Calculated properties

am-InGaZnO₄, Zn atom (neighbours O at 1.93, 1.94 and 1.94 Å; H at 1.66 Å; nearest metal Zn at 2.80 Å; 1.66 Å from the defect) at an O vacancy with one H 2.4 Å away (charge -1; as H on metal; the missing O was bonded to 3 In and 1 Ga; the metals nearest to the vacant site are Ga at 1.4 Å, In at 1.9 Å, In at 2.1 Å, In at 2.5 Å and Ga at 3.4 Å) by HSE06 on r2SCAN geometries (remark: such values missed their lab check; a learned potential made the glass; it may ionize in a larger cell; metals trap two of the electrons, and in HSE06 such forms are almost never as stable as charge +1) => ⁶⁷Zn quadrupolar coupling constant C_Q -12.9 MHz, quadrupole asymmetry parameter η 0.84
gaseous Ir(MeCp)(C2H4), name: (ethylene)(methylcyclopentadienyl)iridium by G0W0@ωB97X-D3(BJ)//ωB97X-D3(BJ) (remark: not checked against measurements) => ionisation energy of occupied level 13, counted from the highest, degenerate levels grouped 14.9 eV, ionisation energy of occupied level 14, counted from the highest, degenerate levels grouped 17.1 eV, ionisation energy of occupied level 15, counted from the highest, degenerate levels grouped 18.2 eV, ionisation energy of occupied level 16, counted from the highest, degenerate levels grouped 18.6 eV, ionisation energy of occupied level 17, counted from the highest, degenerate levels grouped 21.6 eV, ionisation energy of occupied level 18, counted from the highest, degenerate levels grouped 23.1 eV
amorphous Ga-Zn oxide (Ga:Zn = 5:1), Zn atom (bonded to 4 O and 1 H; to 5 O without the defect; 2.02 Å from the defect) at interstitial H (charge -1; as H on metal; nearest metals Ga at 1.5 Å, Zn at 2.0 Å, Ga at 3.0 Å, Ga at 3.3 Å and Ga at 3.3 Å) by r²SCAN (remark: not checked against measurements; a learned potential made the glass; usually not the lowest form at this charge; includes a lasting rearrangement of the glass; without the cell's charged background, about 0.2 eV higher per unit of positive charge; with the core hole its sign may differ) => Zn 1s binding energy shift without final-state effects, relative to the Zn average in the defect-free film -0.09 eV, initial-state contribution to the Zn 1s binding energy shift, referenced to the same atom with no defect present 0.00 eV
near-interface oxygen vacancy in the a-Al₂O₃/ZnO(112̄0) stack, 2.4 Å from interface 2 on the ZnO side, site with 4 Zn neighbors by r²SCAN (remark: one site in one model; shallow levels aren't counted) => lowest-energy charge state with the Fermi level at the ZnO valence band edge 2 e, stable charge state for the Fermi level at the ZnO conduction band minimum 0.00 e
bimolecular gas-phase exchange SnH₂Cl₂ + SiH₄ → SnH₃Cl + SiH₃Cl by ωB97X-D3(BJ) => ΔSr(T = 298 K, P = 1 bar) 8.5 J/(mol K), ZPE contribution to the enthalpy of reaction 0.8 kJ mol⁻¹
baddeleyite (O₂Zr), Pt_Zr, charge +2, spin 1, about C1 symmetry, nucleus: Zr with 7 O at 2.06 to 2.26 Å, 4.33 Å from the atom with the most spin by DD-PBE0 on HSE06 geometries (remark: hardly checked against measurements for such a metal; a lower, rearranged state exists; the isotropic part lacks core polarization) => anisotropic component (A∥ − A_iso)/2 of the ⁹¹Zr hyperfine tensor -1.17 MHz
wurtzite GaN (P63mc), interstitial Pt, charge +1, spin 1/2, about C1 symmetry, nucleus: Pt with 3 N at 1.95 to 2.45 Å and 5 Ga at 2.23 to 2.67 Å, part of the defect and with the most spin by DD-PBE0 on HSE06 geometries (remark: transition-metal guests' couplings missed their lab check; much of the isotropic part may be the PAW potential's error; the orbital term is left out, and may be large) => average of the three principal values of the ¹⁹⁵Pt hyperfine tensor -507 MHz
amorphous In-Ga-O with In:Ga = 2:1, O atom (bonded to 2 In and 1 Ga; 3.27 Å from the defect) at interstitial H (charge -1; as a hydroxyl; nearest metals In at 2.5 Å, Ga at 2.7 Å, In at 2.8 Å, In at 2.8 Å and Ga at 2.9 Å) by LAK on r2SCAN geometries (remark: such values missed their lab check; a learned potential made the glass; it may ionize in a larger cell; metals trap two of the electrons, and in HSE06 such forms are almost never as stable as charge +1; includes a lasting rearrangement of the glass) => nuclear quadrupole coupling constant C_Q of ¹⁷O 3.82 MHz
ordered Mg₀.₂₅Zn₀.₇₅Se (P4̄3m), La_Mg, atomically ordered alloy, each species in equilibrium with its pure elemental phase by r2SCAN with HSE06 band edges (remark: not checked against measurements) => formation energy with the Fermi level at midgap -0.66 eV, favored charge state for the Fermi level at the gap center 1 e
an O vacancy with added F near the interface of SiO2 on the polar faces of 4H-SiC, 2.6 Å into the amorphous SiO2 from interface 1, the Si face, (0001), of 4H-SiC against SiO2 by HISS (remark: one site in one model; not checked against measurements) => E_bind relative to an isolated F atom (Fermi energy at the 4H-SiC VBM, positive for exothermic binding) 5.13 eV, binding energy relative to an isolated F atom with the Fermi level at midgap of 4H-SiC (positive = bound) 5.23 eV
the gas-phase ligand exchange SiBr4 + Ga(CH3)3 → SiBr3CH3 + Ga(CH3)2Br by transition-state theory with Eckart tunneling on PW6B95-D3(BJ)//ωB97X-D3(BJ) (remark: not checked against measurements) => log₁₀ of the second-order rate constant (cm³ molecule⁻¹ s⁻¹) in the infinite-pressure limit at 100 °C -29.3, log₁₀ of the second-order rate constant (cm³ molecule⁻¹ s⁻¹) in the infinite-pressure limit at 200 °C -26.3, log₁₀ of the second-order rate constant (cm³ molecule⁻¹ s⁻¹) in the infinite-pressure limit at 300 °C -24.3, log₁₀ of the second-order rate constant (cm³ molecule⁻¹ s⁻¹) in the infinite-pressure limit at 400 °C -22.9
initially bare hexagonal La2O3(0001), after adsorbing 5.8 HCl per nm², 1.20 nm² cell by r2SCAN+rVV10 (remark: a rebuilt layer, which a real surface needn't reach) => energy of the highest occupied electronic state in the slab's upper half, with the vacuum level at zero -6.86 eV, E_CBM − E_vac for the slab's top half -2.79 eV